Simulation summary

[transition-state theory with Eckart tunneling on ωB97M-V//ωB97X-D3(BJ)] gas-phase ligand exchange between HfH2(CH3O)2 and SiH4 to form HfH3(CH3O) and SiH3OCH3 (remark: not checked against measurements): log₁₀ of the rate coefficient in cm³ molecule⁻¹ s⁻¹ at 100 °C in the high-pressure limit = -25.8, log₁₀ of the rate coefficient in cm³ molecule⁻¹ s⁻¹ at 200 °C in the high-pressure limit = -22.2, log₁₀ of the rate coefficient in cm³ molecule⁻¹ s⁻¹ at 300 °C in the high-pressure limit = -20.2, log₁₀ of the rate coefficient in cm³ molecule⁻¹ s⁻¹ at 400 °C in the high-pressure limit = -19.1
[transition-state theory with Eckart tunneling on r²SCAN-D4//ωB97X-D3(BJ)] gas-phase reaction MoO2Br2 + SiCl(OSiH3)3 → MoO(OSi(OSiH3)3)Br2Cl, second reactant: a molecular model of a chloride; surface modeled: silica (remark: not checked against measurements; another of the model's groups binds in the highest saddle, which may lie too low): log₁₀ of the rate coefficient in cm³ molecule⁻¹ s⁻¹ at 100 °C in the high-pressure limit = -28.0, log₁₀ of the rate coefficient in cm³ molecule⁻¹ s⁻¹ at 200 °C in the high-pressure limit = -25.8, log₁₀ of the rate coefficient in cm³ molecule⁻¹ s⁻¹ at 300 °C in the high-pressure limit = -24.3, log₁₀ of the rate coefficient in cm³ molecule⁻¹ s⁻¹ at 400 °C in the high-pressure limit = -23.2
[transition-state theory with Eckart tunneling on PW6B95-D3(BJ)//ωB97X-D3(BJ)] bimolecular gas-phase addition step HBr + WOF4 → W(OH)BrF4 (remark: not checked against measurements; may be far slower at low pressure): log₁₀ of the rate coefficient in cm³ molecule⁻¹ s⁻¹ at 100 °C in the high-pressure limit = -24.6, log₁₀ of the rate coefficient in cm³ molecule⁻¹ s⁻¹ at 200 °C in the high-pressure limit = -22.2, log₁₀ of the rate coefficient in cm³ molecule⁻¹ s⁻¹ at 300 °C in the high-pressure limit = -20.6, log₁₀ of the rate coefficient in cm³ molecule⁻¹ s⁻¹ at 400 °C in the high-pressure limit = -19.4
[transition-state theory with Eckart tunneling on r²SCAN-D4//ωB97X-D3(BJ)] gas-phase abstraction Ru(cod)(CO)3 + OH → Ru(cyclo[CH2CH2CHCHCH2CHCHCH])(CO)3 + H2O, cod: 1,5-cyclooctadiene (remark: not checked against measurements; overstated, as the saddle lies below the reactants): log₁₀ of the rate coefficient in cm³ molecule⁻¹ s⁻¹ at 100 °C in the high-pressure limit = -9.3, log₁₀ of the rate coefficient in cm³ molecule⁻¹ s⁻¹ at 200 °C in the high-pressure limit = -9.2, log₁₀ of the rate coefficient in cm³ molecule⁻¹ s⁻¹ at 300 °C in the high-pressure limit = -9.3, log₁₀ of the rate coefficient in cm³ molecule⁻¹ s⁻¹ at 400 °C in the high-pressure limit = -9.5
[transition-state theory with Eckart tunneling on PBE0-D3(BJ)//ωB97X-D3(BJ)] gas-phase oxidative addition WCp2 + H2 → WH2Cp2 (remark: the same calculation in ωB97M-V missed its lab check on rates; spin-contaminated; needs a change of spin, so may be far slower; another path, which needs no crossing of spins, may set the rate; may be far slower at low pressure; strong spin-orbit coupling is left out): log10 of the high-pressure-limit rate constant (cm³ molecule⁻¹ s⁻¹) for the singlet pathway at 100 °C = -16.6, log10 of the high-pressure-limit rate constant (cm³ molecule⁻¹ s⁻¹) for the singlet pathway at 200 °C = -15.3, log10 of the high-pressure-limit rate constant (cm³ molecule⁻¹ s⁻¹) for the singlet pathway at 300 °C = -14.5, log10 of the high-pressure-limit rate constant (cm³ molecule⁻¹ s⁻¹) for the singlet pathway at 400 °C = -13.9
[transition-state theory with Eckart tunneling on CCSD(T)//ωB97X-D3(BJ)] gas-phase reaction TaBr4F + HF → TaBr3F2 + HBr (remark: the same calculation in ωB97M-V missed its lab check on rates; its basis overbinds saddles with such heavy atoms, so the barrier is probably too low): log₁₀ of the rate coefficient in cm³ molecule⁻¹ s⁻¹ at 100 °C in the high-pressure limit = -13.2, log₁₀ of the rate coefficient in cm³ molecule⁻¹ s⁻¹ at 200 °C in the high-pressure limit = -13.1, log₁₀ of the rate coefficient in cm³ molecule⁻¹ s⁻¹ at 300 °C in the high-pressure limit = -13.1, log₁₀ of the rate coefficient in cm³ molecule⁻¹ s⁻¹ at 400 °C in the high-pressure limit = -13.0
[transition-state theory with Eckart tunneling on PW6B95-D3(BJ)//ωB97X-D3(BJ)] gas-phase reaction GeH4 + CH3C(O)OH → GeH3OC(CH3)(O) + H2 (remark: the same calculation in ωB97M-V missed its lab check on rates): log₁₀ of the rate coefficient in cm³ molecule⁻¹ s⁻¹ at 100 °C in the high-pressure limit = -33.6, log₁₀ of the rate coefficient in cm³ molecule⁻¹ s⁻¹ at 200 °C in the high-pressure limit = -29.3, log₁₀ of the rate coefficient in cm³ molecule⁻¹ s⁻¹ at 300 °C in the high-pressure limit = -26.4, log₁₀ of the rate coefficient in cm³ molecule⁻¹ s⁻¹ at 400 °C in the high-pressure limit = -24.4
[transition-state theory with Eckart tunneling on r²SCAN-D4//ωB97X-D3(BJ)] the gas-phase abstraction Ru(CH2CHCH2)2(cod) + H → Ru(cyclo[CH2CH2CHCHCH2CHCHCH])(CH2CHCH2)2 + H2, cod: 1,5-cyclooctadiene (remark: not checked against measurements): log₁₀ of the rate coefficient in cm³ molecule⁻¹ s⁻¹ at 100 °C in the high-pressure limit = -9.0, log₁₀ of the rate coefficient in cm³ molecule⁻¹ s⁻¹ at 200 °C in the high-pressure limit = -9.2, log₁₀ of the rate coefficient in cm³ molecule⁻¹ s⁻¹ at 300 °C in the high-pressure limit = -9.3, log₁₀ of the rate coefficient in cm³ molecule⁻¹ s⁻¹ at 400 °C in the high-pressure limit = -9.4
[transition-state theory with Eckart tunneling on PBE0-D3(BJ)//ωB97X-D3(BJ)] gas-phase ligand exchange Ti(CH3)2Cp2 + BH3 → TiH(CH3)Cp2 + BH2CH3 (remark: not checked against measurements; overstated, as the saddle lies below the reactants): log₁₀ of the rate coefficient in cm³ molecule⁻¹ s⁻¹ at 100 °C in the high-pressure limit = -12.5, log₁₀ of the rate coefficient in cm³ molecule⁻¹ s⁻¹ at 200 °C in the high-pressure limit = -12.8, log₁₀ of the rate coefficient in cm³ molecule⁻¹ s⁻¹ at 300 °C in the high-pressure limit = -12.9, log₁₀ of the rate coefficient in cm³ molecule⁻¹ s⁻¹ at 400 °C in the high-pressure limit = -13.0
[transition-state theory with Eckart tunneling on PBE0-D3(BJ)//ωB97X-D3(BJ)] gas-phase ligand exchange between ZrF4 and SiH2I2 to form ZrF3I and SiH2FI (remark: not checked against measurements): log₁₀ of the rate coefficient in cm³ molecule⁻¹ s⁻¹ at 100 °C in the high-pressure limit = -20.1, log₁₀ of the rate coefficient in cm³ molecule⁻¹ s⁻¹ at 200 °C in the high-pressure limit = -18.9, log₁₀ of the rate coefficient in cm³ molecule⁻¹ s⁻¹ at 300 °C in the high-pressure limit = -18.1, log₁₀ of the rate coefficient in cm³ molecule⁻¹ s⁻¹ at 400 °C in the high-pressure limit = -17.6
[transition-state theory with Eckart tunneling on CCSD(T)//ωB97X-D3(BJ)] the gas-phase protolysis SiH(CH3)3 + CH3SH → SiH(CH3)2(SCH3) + CH4 (remark: the same calculation in ωB97M-V missed its lab check on rates): log₁₀ of the rate coefficient in cm³ molecule⁻¹ s⁻¹ at 100 °C in the high-pressure limit = -45.5, log₁₀ of the rate coefficient in cm³ molecule⁻¹ s⁻¹ at 200 °C in the high-pressure limit = -38.9, log₁₀ of the rate coefficient in cm³ molecule⁻¹ s⁻¹ at 300 °C in the high-pressure limit = -34.6, log₁₀ of the rate coefficient in cm³ molecule⁻¹ s⁻¹ at 400 °C in the high-pressure limit = -31.5
[transition-state theory with Eckart tunneling on r²SCAN-D4//ωB97X-D3(BJ)] the gas-phase addition MoOCl4 + HBr → Mo(OH)BrCl4 (remark: not checked against measurements; may be far slower at low pressure): log₁₀ of the rate coefficient in cm³ molecule⁻¹ s⁻¹ at 100 °C in the high-pressure limit = -24.5, log₁₀ of the rate coefficient in cm³ molecule⁻¹ s⁻¹ at 200 °C in the high-pressure limit = -22.2, log₁₀ of the rate coefficient in cm³ molecule⁻¹ s⁻¹ at 300 °C in the high-pressure limit = -20.7, log₁₀ of the rate coefficient in cm³ molecule⁻¹ s⁻¹ at 400 °C in the high-pressure limit = -19.5
[transition-state theory with Eckart tunneling on ωB97M-V//ωB97X-D3(BJ)] gas-phase silylation reaction VOCl3 + SiH2Cl2 → VO(SiHCl2)Cl2 + HCl (remark: not checked against measurements): log₁₀ of the rate coefficient in cm³ molecule⁻¹ s⁻¹ at 100 °C in the high-pressure limit = -36.6, log₁₀ of the rate coefficient in cm³ molecule⁻¹ s⁻¹ at 200 °C in the high-pressure limit = -31.9, log₁₀ of the rate coefficient in cm³ molecule⁻¹ s⁻¹ at 300 °C in the high-pressure limit = -28.8, log₁₀ of the rate coefficient in cm³ molecule⁻¹ s⁻¹ at 400 °C in the high-pressure limit = -26.6
[transition-state theory with Eckart tunneling on PBE0-D3(BJ)//ωB97X-D3(BJ)] oxidative addition reaction [Cu(acac)] + H2O → [CuH(acac)(OH)] in the gas phase, acac: acetylacetonate (remark: the same calculation in ωB97M-V missed its lab check on rates; in ωB97M-V at 300 °C it's limited by the product's own Gibbs energy, so only an upper bound; a species has a lower, rearranged form; may be far slower at low pressure): log₁₀ of the rate coefficient in cm³ molecule⁻¹ s⁻¹ at 100 °C in the high-pressure limit = -27.3, log₁₀ of the rate coefficient in cm³ molecule⁻¹ s⁻¹ at 200 °C in the high-pressure limit = -24.3, log₁₀ of the rate coefficient in cm³ molecule⁻¹ s⁻¹ at 300 °C in the high-pressure limit = -22.4, log₁₀ of the rate coefficient in cm³ molecule⁻¹ s⁻¹ at 400 °C in the high-pressure limit = -21.0
[transition-state theory with Eckart tunneling on CCSD(T)//ωB97X-D3(BJ)] gas-phase reaction SiCl(CH3)3 + HBr → SiBr(CH3)3 + HCl (remark: the same calculation in ωB97M-V missed its lab check on rates; its basis overbinds saddles with such heavy atoms, so the barrier is probably too low): log₁₀ of the rate coefficient in cm³ molecule⁻¹ s⁻¹ at 100 °C in the high-pressure limit = -34.9, log₁₀ of the rate coefficient in cm³ molecule⁻¹ s⁻¹ at 200 °C in the high-pressure limit = -30.3, log₁₀ of the rate coefficient in cm³ molecule⁻¹ s⁻¹ at 300 °C in the high-pressure limit = -27.2, log₁₀ of the rate coefficient in cm³ molecule⁻¹ s⁻¹ at 400 °C in the high-pressure limit = -25.1
[transition-state theory with Eckart tunneling on ωB97M-V//ωB97X-D3(BJ)] gas-phase reaction WOF4 + HN(CH3)2 → WO(N(CH3)2)F3 + HF (remark: this method missed its lab check on rates): log₁₀ of the rate coefficient in cm³ molecule⁻¹ s⁻¹ at 100 °C in the high-pressure limit = -17.8, log₁₀ of the rate coefficient in cm³ molecule⁻¹ s⁻¹ at 200 °C in the high-pressure limit = -16.9, log₁₀ of the rate coefficient in cm³ molecule⁻¹ s⁻¹ at 300 °C in the high-pressure limit = -16.3, log₁₀ of the rate coefficient in cm³ molecule⁻¹ s⁻¹ at 400 °C in the high-pressure limit = -15.9
[transition-state theory with Eckart tunneling on PBE0-D3(BJ)//ωB97X-D3(BJ)] ligand exchange Al(N(CH3)2)3 + Si2H6 → AlH(N(CH3)2)2 + CH3N(CH3)SiH2SiH3 in the gas phase (remark: not checked against measurements): log₁₀ of the rate coefficient in cm³ molecule⁻¹ s⁻¹ at 100 °C in the high-pressure limit = -16.5, log₁₀ of the rate coefficient in cm³ molecule⁻¹ s⁻¹ at 200 °C in the high-pressure limit = -16.2, log₁₀ of the rate coefficient in cm³ molecule⁻¹ s⁻¹ at 300 °C in the high-pressure limit = -16.0, log₁₀ of the rate coefficient in cm³ molecule⁻¹ s⁻¹ at 400 °C in the high-pressure limit = -15.8
[transition-state theory with Eckart tunneling on PBE0-D3(BJ)//ωB97X-D3(BJ)] gas-phase protolysis WH2Cp2 + (CH3)2NNH2 → WH(CH3N(CH3)NH)Cp2 + H2 (remark: the same calculation in ωB97M-V missed its lab check on rates): log₁₀ of the rate coefficient in cm³ molecule⁻¹ s⁻¹ at 100 °C in the high-pressure limit = -51.8, log₁₀ of the rate coefficient in cm³ molecule⁻¹ s⁻¹ at 200 °C in the high-pressure limit = -44.1, log₁₀ of the rate coefficient in cm³ molecule⁻¹ s⁻¹ at 300 °C in the high-pressure limit = -39.0, log₁₀ of the rate coefficient in cm³ molecule⁻¹ s⁻¹ at 400 °C in the high-pressure limit = -35.4
[transition-state theory with Eckart tunneling on PW6B95-D3(BJ)//ωB97X-D3(BJ)] TaBr5 + CH3CH(CH3)OH → Ta(CH3CH(CH3)O)Br4 + HBr (protonolysis, gas phase) (remark: the same calculation in ωB97M-V missed its lab check on rates; overstated, as the saddle lies below the reactants): log₁₀ of the rate coefficient in cm³ molecule⁻¹ s⁻¹ at 100 °C in the high-pressure limit = -13.8, log₁₀ of the rate coefficient in cm³ molecule⁻¹ s⁻¹ at 200 °C in the high-pressure limit = -14.2, log₁₀ of the rate coefficient in cm³ molecule⁻¹ s⁻¹ at 300 °C in the high-pressure limit = -14.4, log₁₀ of the rate coefficient in cm³ molecule⁻¹ s⁻¹ at 400 °C in the high-pressure limit = -14.5
[transition-state theory with Eckart tunneling on ωB97M-V//ωB97X-D3(BJ)] oxidative addition reaction [Ir(acac)] + CH4 → [IrH(acac)(CH3)] in the gas phase, acac: acetylacetonate (remark: this method missed its lab check on rates; in ωB97M-V at 300 °C it's limited by collisions, so only an upper bound; overstated, as the saddle lies below the reactants; may be far slower at low pressure): log₁₀ of the rate coefficient in cm³ molecule⁻¹ s⁻¹ at 100 °C in the high-pressure limit = -9.2, log₁₀ of the rate coefficient in cm³ molecule⁻¹ s⁻¹ at 200 °C in the high-pressure limit = -9.2, log₁₀ of the rate coefficient in cm³ molecule⁻¹ s⁻¹ at 300 °C in the high-pressure limit = -9.2, log₁₀ of the rate coefficient in cm³ molecule⁻¹ s⁻¹ at 400 °C in the high-pressure limit = -9.1
[transition-state theory with Eckart tunneling on ωB97M-V//ωB97X-D3(BJ)] gas-phase oxidative addition Rh(hfac)(CO)2 + N2H4 → Rh(hfac)(NH2)2(CO)2, hfac: hexafluoroacetylacetonate (remark: this method missed its lab check on rates; spin-contaminated; may be far slower at low pressure): log₁₀ of the rate coefficient in cm³ molecule⁻¹ s⁻¹ at 100 °C in the high-pressure limit = -42.3, log₁₀ of the rate coefficient in cm³ molecule⁻¹ s⁻¹ at 200 °C in the high-pressure limit = -36.4, log₁₀ of the rate coefficient in cm³ molecule⁻¹ s⁻¹ at 300 °C in the high-pressure limit = -32.5, log₁₀ of the rate coefficient in cm³ molecule⁻¹ s⁻¹ at 400 °C in the high-pressure limit = -29.7
[transition-state theory with Eckart tunneling on r²SCAN-D4//ωB97X-D3(BJ)] gas-phase addition Mo((CH3)3CN)2Cl2 + SiH2Cl2 → Mo(SiH2ClNC(CH3)3)((CH3)3CN)Cl3 (remark: not checked against measurements; part of the path wasn't followed, so the barrier may be higher; may be far slower at low pressure): log₁₀ of the rate coefficient in cm³ molecule⁻¹ s⁻¹ at 100 °C in the high-pressure limit = -25.8, log₁₀ of the rate coefficient in cm³ molecule⁻¹ s⁻¹ at 200 °C in the high-pressure limit = -23.8, log₁₀ of the rate coefficient in cm³ molecule⁻¹ s⁻¹ at 300 °C in the high-pressure limit = -22.5, log₁₀ of the rate coefficient in cm³ molecule⁻¹ s⁻¹ at 400 °C in the high-pressure limit = -21.6
[transition-state theory with Eckart tunneling on CCSD(T)//ωB97X-D3(BJ)] abstraction WF6(g) + GeH3(g) → WF5(g) + GeH3F(g) (remark: not checked against measurements; strong spin-orbit coupling is left out; its basis overbinds saddles with such heavy atoms, so the barrier is probably too low): log₁₀ of the rate coefficient in cm³ molecule⁻¹ s⁻¹ at 100 °C in the high-pressure limit = -15.3, log₁₀ of the rate coefficient in cm³ molecule⁻¹ s⁻¹ at 200 °C in the high-pressure limit = -14.5, log₁₀ of the rate coefficient in cm³ molecule⁻¹ s⁻¹ at 300 °C in the high-pressure limit = -14.0, log₁₀ of the rate coefficient in cm³ molecule⁻¹ s⁻¹ at 400 °C in the high-pressure limit = -13.7
[transition-state theory with Eckart tunneling on PBE0-D3(BJ)//ωB97X-D3(BJ)] gas-phase protolysis Ru(acac)2(CO)2 + H2O2 → Ru(acac)(OOH)(CO)2 + Hacac, Hacac: acetylacetone (enol), acac: acetylacetonate (remark: the same calculation in ωB97M-V missed its lab check on rates; part of the path wasn't followed, so the barrier may be higher): log₁₀ of the rate coefficient in cm³ molecule⁻¹ s⁻¹ at 100 °C in the high-pressure limit = -19.5, log₁₀ of the rate coefficient in cm³ molecule⁻¹ s⁻¹ at 200 °C in the high-pressure limit = -17.4, log₁₀ of the rate coefficient in cm³ molecule⁻¹ s⁻¹ at 300 °C in the high-pressure limit = -16.7, log₁₀ of the rate coefficient in cm³ molecule⁻¹ s⁻¹ at 400 °C in the high-pressure limit = -16.3
[transition-state theory with Eckart tunneling on PBE0-D3(BJ)//ωB97X-D3(BJ)] the gas-phase oxidative addition MoCl4 + H2S → MoH(SH)Cl4 (remark: the same calculation in ωB97M-V missed its lab check on rates; needs a change of spin, so may be far slower; another path, which needs no crossing of spins, may set the rate; may be far slower at low pressure): log10 of the high-pressure-limit rate constant (cm³ molecule⁻¹ s⁻¹) for the singlet pathway at 100 °C = -29.2, log10 of the high-pressure-limit rate constant (cm³ molecule⁻¹ s⁻¹) for the singlet pathway at 200 °C = -25.9, log10 of the high-pressure-limit rate constant (cm³ molecule⁻¹ s⁻¹) for the singlet pathway at 300 °C = -23.8, log10 of the high-pressure-limit rate constant (cm³ molecule⁻¹ s⁻¹) for the singlet pathway at 400 °C = -22.2
[transition-state theory with Eckart tunneling on r²SCAN-D4//ωB97X-D3(BJ)] gas-phase abstraction reaction of O atoms with Sn(CH3)4 to give Sn(CH2)(CH3)3 and OH: log₁₀ of the rate coefficient in cm³ molecule⁻¹ s⁻¹ at 100 °C in the high-pressure limit = -9.3, log₁₀ of the rate coefficient in cm³ molecule⁻¹ s⁻¹ at 200 °C in the high-pressure limit = -9.4, log₁₀ of the rate coefficient in cm³ molecule⁻¹ s⁻¹ at 300 °C in the high-pressure limit = -9.5, log₁₀ of the rate coefficient in cm³ molecule⁻¹ s⁻¹ at 400 °C in the high-pressure limit = -9.6
[transition-state theory with Eckart tunneling on ωB97M-V//ωB97X-D3(BJ)] gas-phase ligand exchange between IrCl(CO)3 and SiH(CH3)3 to form IrH(CO)3 and SiCl(CH3)3 (remark: not checked against measurements): log₁₀ of the rate coefficient in cm³ molecule⁻¹ s⁻¹ at 100 °C in the high-pressure limit = -19.8, log₁₀ of the rate coefficient in cm³ molecule⁻¹ s⁻¹ at 200 °C in the high-pressure limit = -19.0, log₁₀ of the rate coefficient in cm³ molecule⁻¹ s⁻¹ at 300 °C in the high-pressure limit = -18.4, log₁₀ of the rate coefficient in cm³ molecule⁻¹ s⁻¹ at 400 °C in the high-pressure limit = -18.0
[transition-state theory with Eckart tunneling on r²SCAN-D4//ωB97X-D3(BJ)] gas-phase reaction Mo(OH)F5 + H2O → Mo(OH)2F4 + HF (remark: the same calculation in ωB97M-V missed its lab check on rates): log₁₀ of the rate coefficient in cm³ molecule⁻¹ s⁻¹ at 100 °C in the high-pressure limit = -20.5, log₁₀ of the rate coefficient in cm³ molecule⁻¹ s⁻¹ at 200 °C in the high-pressure limit = -19.3, log₁₀ of the rate coefficient in cm³ molecule⁻¹ s⁻¹ at 300 °C in the high-pressure limit = -18.4, log₁₀ of the rate coefficient in cm³ molecule⁻¹ s⁻¹ at 400 °C in the high-pressure limit = -17.8
[transition-state theory with Eckart tunneling on r²SCAN-D4//ωB97X-D3(BJ)] the gas-phase ligand exchange Al(CH3CH(CH3)O)(CH3)2 + GeH4 → AlH(CH3CH(CH3)O)(CH3) + GeH3CH3 (remark: not checked against measurements): log₁₀ of the rate coefficient in cm³ molecule⁻¹ s⁻¹ at 100 °C in the high-pressure limit = -31.8, log₁₀ of the rate coefficient in cm³ molecule⁻¹ s⁻¹ at 200 °C in the high-pressure limit = -28.2, log₁₀ of the rate coefficient in cm³ molecule⁻¹ s⁻¹ at 300 °C in the high-pressure limit = -25.8, log₁₀ of the rate coefficient in cm³ molecule⁻¹ s⁻¹ at 400 °C in the high-pressure limit = -24.1
[transition-state theory with Eckart tunneling on PW6B95-D3(BJ)//ωB97X-D3(BJ)] the gas-phase protolysis MoF6 + PH3 → Mo(PH2)F5 + HF (remark: the same calculation in ωB97M-V missed its lab check on rates): log₁₀ of the rate coefficient in cm³ molecule⁻¹ s⁻¹ at 100 °C in the high-pressure limit = -30.3, log₁₀ of the rate coefficient in cm³ molecule⁻¹ s⁻¹ at 200 °C in the high-pressure limit = -26.7, log₁₀ of the rate coefficient in cm³ molecule⁻¹ s⁻¹ at 300 °C in the high-pressure limit = -24.3, log₁₀ of the rate coefficient in cm³ molecule⁻¹ s⁻¹ at 400 °C in the high-pressure limit = -22.5
[transition-state theory with Eckart tunneling on ωB97M-V//ωB97X-D3(BJ)] gas-phase addition W((CH3)3CN)2(N(CH3)2)2 + SiH2Cl2 → W(SiH2ClNC(CH3)3)((CH3)3CN)(N(CH3)2)2Cl (remark: not checked against measurements; may be far slower at low pressure): log₁₀ of the rate coefficient in cm³ molecule⁻¹ s⁻¹ at 100 °C in the high-pressure limit = -21.1, log₁₀ of the rate coefficient in cm³ molecule⁻¹ s⁻¹ at 200 °C in the high-pressure limit = -20.2, log₁₀ of the rate coefficient in cm³ molecule⁻¹ s⁻¹ at 300 °C in the high-pressure limit = -19.6, log₁₀ of the rate coefficient in cm³ molecule⁻¹ s⁻¹ at 400 °C in the high-pressure limit = -19.1
[transition-state theory with Eckart tunneling on ωB97M-V//ωB97X-D3(BJ)] gas-phase ligand exchange TaH3Cp2 + SiH3N(CH3)2 → TaH2(N(CH3)2)Cp2 + SiH4 (remark: not checked against measurements): log₁₀ of the rate coefficient in cm³ molecule⁻¹ s⁻¹ at 100 °C in the high-pressure limit = -35.7, log₁₀ of the rate coefficient in cm³ molecule⁻¹ s⁻¹ at 200 °C in the high-pressure limit = -31.7, log₁₀ of the rate coefficient in cm³ molecule⁻¹ s⁻¹ at 300 °C in the high-pressure limit = -29.0, log₁₀ of the rate coefficient in cm³ molecule⁻¹ s⁻¹ at 400 °C in the high-pressure limit = -27.1